Computed values

[LAK] HgFe (space group P4/mmm), on the lattice of PtFe: magnetization M = 0.00 Bohr magnetons per atom
[PBEsol] Hf3Cr2In3 (space group Immm), AFM, alternating (001) planes: magnetization M = 0.00 Bohr magnetons per atom
[HLE17] SnNi5 (space group P-62m): magnetization M = 0.07 Bohr magnetons per atom
[HSE06+D3(BJ)] rhenium(VI) fluoride (space group R-3): magnetization M = 0.14 Bohr magnetons per atom
[PBEsol] Mo2Fe3Ni4 (space group C2/m): magnetization M = 0.53 Bohr magnetons per atom
[PBEsol] MgCoPI (space group Pmm2) (remark: doubtful: it relaxed to a cell whose proportions differ from the given one's by over 8%): magnetization M = 0.42 Bohr magnetons per atom
[PBEsol] KMnF2Cl2 (space group P4/mmm): magnetization M = 0.67 Bohr magnetons per atom
[PBEsol] L12 FePd3 (space group Pm-3m): magnetization M = 1.08 Bohr magnetons per atom; vs lab value: saturation moment per atom 0.975 μB (Cu3Au type (L1_2))
[BEEF-vdW] GdRhGa (space group P-62m): magnetization M = 2.34 Bohr magnetons per atom
[BEEF-vdW] Zn2CrS4 (space group Aem2): magnetization M = 0.29 Bohr magnetons per atom
[LDA] V3Cr3RhGa (space group R3), at the lattice parameters of V3Mo3RhGa: magnetization M = 0.30 Bohr magnetons per atom
[PBEsol+SOC] Ta3TiMn8In4 (space group Pm-3m) (remark: doubtful): magnetization M = 0.55 Bohr magnetons per atom
[PBEsol] V5CuFe4 (space group P4/mmm): magnetization M = 0.10 Bohr magnetons per atom
[HSEsol] IrCu (space group Pm-3m): magnetization M = 0.57 Bohr magnetons per atom
[PBEsol+SOC] MnCu5As (space group P4/mmm), 20 GPa: magnetization M = 0.55 Bohr magnetons per atom
[PBEsol+SOC] MnTiCl6 (space group R-3), +3.38% shear strain between [11-20] and [0001]: magnetization M = 0.62 Bohr magnetons per atom
[r2SCAN] CrMnSb2O8 (space group Cmmm): magnetization M = 0.58 Bohr magnetons per atom
[r2SCAN] Nb6Cu7 (space group R-3m), at the lattice parameters of Nb6Pt7: magnetization M = 0.20 Bohr magnetons per atom
[WC] hematophanite (Pb4Fe3O8Cl), 6 GPa: magnetization M = 0.76 Bohr magnetons per atom
[HSE06] Cs3RbRhO4 (space group Cm), +1.8% shear strain between [010] and [100]: magnetization M = 0.33 Bohr magnetons per atom
[HSE06] Mn2P2O7 (space group C2/m), on the lattice of Co2P2O7: magnetization M = 0.91 Bohr magnetons per atom
[PBEsol+U] perovskite potassium trifluoronickelate (space group Pm-3m): magnetization M = 0.00 Bohr magnetons per atom
[SOGGA] Mn2PtIn3 (space group P4/mmm): magnetization M = 0.92 Bohr magnetons per atom
[PBEsol] MnNiCd6 (space group I4/mmm), 12 GPa: magnetization M = 0.00 Bohr magnetons per atom